According to DFT-PBE, HfSnGe2 (space group R3m, #160) has a mean density of states in a window of roughly ±0.2 eV centred on E_F of 0.140 states/eV per atom.

According to PET-OMat-S (machine-learned potential), PtCo3GeSi3 (space group R3, #146) has an isotropic shear modulus μ (Hill approximation) of 67.64 GPa, a Young's modulus E in the Hill approximation of 181.6 GPa, an elastic stiffness constant C11 of 284.1 GPa, an elastic stiffness constant C12 of 147.4 GPa, an elastic stiffness constant C13 of 137.8 GPa and an elastic stiffness constant C33 of 314.6 GPa.

According to DFT-PBEsol, SrFePt (space group Imma) (+2.4% uniaxial strain along [100], other dimensions held) has a mean density of states in a window of roughly ±0.2 eV centred on E_F of 0.828 states/eV per atom, a spin polarization ratio near the Fermi energy of -57.74 %, a maximum site-projected spin moment of 2.669 μB, a strain energy E_s of 4.923 meV atom⁻¹ and a σ_uniaxial (tensile > 0) of 3.388 GPa.

At the PET-OMAD-S (machine-learned potential) level, GaInS3 (space group C2/m, #12) ((001) biaxial strain, ε = -0.5%) shows a strain energy E_s of 0.404 meV atom⁻¹ and a ⟨σ_∥⟩ (tension positive) of -0.623 GPa.

According to PET-MAD-S 1.6+D3(BJ) (machine-learned potential), InSc2YN4 (space group R-3m, #166) has a mean atomic volume of 12 A^3/atom.

At the DFT-PBEsol level, CSi11 (space group Cm, #8) shows a mass density of 2.451 g cm⁻³, an average nearest-neighbour interatomic distance of 2.201 Å, a lattice parameter a of 13.81 Å, a lattice parameter b of 3.691 Å, a unit-cell parameter c of 8.883 Å and a lattice parameter β (conventional cell) of 106.2 deg.

According to DFT-PBEsol, an isolated sheet of CrSnTe3 (with the lattice vectors of GeCrTe3) has a mean density of states in a window of roughly ±0.2 eV centred on E_F of 0.222 states/eV per atom, a spin polarization ratio near the Fermi energy of -40.32 % and a maximum site-projected spin moment of 2.923 μB.

At the PBE+D3(BJ) level, Ga2InAs2Sb (space group P3m1, #156) (+2.4% [1-100] uniaxial strain) shows a mean atomic volume of 28 A^3/atom.

At the MACE-MPA-0+D3(BJ) (machine-learned potential) level, GaInSc2Se6 (space group P-3m1, #164) shows a formation energy per atom of -0.9 eV per atom.

According to DFT-PBE, Sn2GeSi3N8 (space group Pm, #6) (shear strain of +2.25% between the [010] and [100] directions) has an electron effective mass m* of 0.32 m_0.

At the MACE-MPA-0 (machine-learned potential) level, GeTa4C4Sn (space group P3m1, #156) shows a K_0 of 127 GPa.

According to MACE-MPA-0 (machine-learned potential), CuHf (space group Pm-3m, #221) has a mean atomic volume of 17 A^3/atom.

At the DFT-PBEsol level, PtAg3 (space group Pm-3m) (+2.25% biaxial strain in the (001) plane) shows a lowest ω_opt(Γ) (< 0 if imaginary) of 100.7 1/cm.

At the DFT-PBEsol level, Ti2ZrWSi8 (space group Amm2, #38) (with the lattice vectors of HfZrTi2Si8) shows a mean density of states in a window of roughly ±0.4 eV centred on E_F of 0.424 states/eV per atom.

At the AM05 level, SnS (tin monosulfide) (space group Fm-3m, #225) (with the lattice vectors of PbS) shows a K_0 of 41 GPa. Experimentally, unstrained SnS (alpha) has a bulk modulus of 36.6 GPa.

At the HSE06@PBE level, an isolated sheet of WS2 (tungsten disulfide) (uniaxial ΔL/L_0 = +1% along the in-plane direction orthogonal to a shortest lattice vector) shows a calculated direct gap E_g,dir of 2.424 eV.

At the DFT-PBE level, half-Heusler BiNiMg (space group F-43m, #216) (2 GPa) shows a mean density of states in a window of roughly ±0.2 eV centred on E_F of 0.486 states/eV per atom and a Fermi velocity averaged over the Fermi surface of 6.667 10⁵ m/s.

At the DFT (LDA) level, Al2PAs (space group R3m, #160) (3 GPa) shows a mean atomic volume of 20 A^3/atom.

At the DFT-r2SCAN level, In2NP (space group P3m1, #156) (+1.6% (10-10) biaxial strain, out-of-plane dimension fixed) shows a mean density of states in a window of roughly ±0.2 eV centred on E_F of 0.103 states/eV per atom, a strain energy E_s of 6.361 meV atom⁻¹ and a ⟨σ_∥⟩ (tension positive) of 3.158 GPa.

At the PW91 level, a sheet of PbSe shows a calculated E_gap of 1.3 eV.

According to DFT-r2SCAN, Ni4SrO7 (space group C2/c, #15) has a maximum site-projected spin moment of 1.770 μB.

At the DFT-r2SCAN level, SnLiO3 (space group P4mm, #99) shows a mean atomic volume of 13 A^3/atom.

At the DFT-PBE level, TiSi2 (titanium disilicide) (space group Fm-3m, #225) shows a mean density of states in a window of roughly ±0.2 eV centred on E_F of 1.056 states/eV per atom and a Fermi velocity averaged over the Fermi surface of 3.544 10⁵ m/s.

At the r2SCAN+D3(BJ) level, AgCu6In5 (space group P3m1) (at 8 GPa) shows a mean density of states in a window of roughly ±0.4 eV centred on E_F of 0.319 states/eV per atom.

At the DFT-r2SCAN level, CaSn3Se2S2 (space group P4/mmm) (-1% biaxial strain in the (001) plane) shows a mean atomic volume of 25 A^3/atom.

At the AM05 level, Nb2YLaO8 (space group I-4, #82) shows a mean atomic volume of 13 A^3/atom.

At the DFT-r2SCAN level, HfTiO4 (hafnium titanate) (space group P21/m, #11) shows a lattice parameter a of 5.272 Å, a lattice parameter b of 3.370 Å, a unit-cell parameter c of 7.404 Å, a mass density of 7.542 g cm⁻³, an average nearest-neighbour interatomic distance of 1.976 Å and a lattice parameter β (conventional cell) of 103.6 deg. In experiments on HfTiO4 (Pbcn), the density is 7.21 g/cm³.

At the DFT-PBEsol level, FeCoPt2 (space group Fm-3m) (remark: not the ground state) shows a mean density of states in a window of roughly ±0.2 eV centred on E_F of 1.451 states/eV per atom, a Fermi velocity averaged over the Fermi surface of 2.471 10⁵ m/s, a spin polarization ratio near the Fermi energy of -82.12 % and a maximum site-projected spin moment of 2.991 μB.

According to SevenNet-l3i5+D3(BJ) (machine-learned potential), ZnMg3O4 (space group P-3m1, #164) (ordered P-3m1 structure with 25% unlike-atom pairs) has a total energy with respect to the P-6m2-ordered phase of 0.947 meV atom⁻¹.

At the WC level, PtCo (space group P63/mmc, #194) ((10-10)-layered antiferromagnetic order) shows a net spin moment of 0.0 μB/atom. Measurements on PtCo (tetragonal, P4/mmm) find a saturation moment per atom of 1.18 μB.

At the MACE-MPA-0 (machine-learned potential) level, HfSiO4 (hafnium silicate) (space group Cmmm, #65) shows a lowest ω_opt(Γ) (< 0 if imaginary) of 145.2 1/cm.

At the DFT-PBE level, IrCo3Si4 (space group R3) (+2% uniaxial strain along [0001], other dimensions held) shows an average nearest-neighbour interatomic distance of 2.358 Å, a minimum first-shell coordination distance d_min of Co of 2.343 Å and a largest Co–ligand distance in the first coordination shell of 2.860 Å.